Simulation summary

As₃BiIn₄ [P4̄3m] was studied in GAM (remark: without LO-TO splitting), where its ω_max(Γ) equals 170 cm^-1.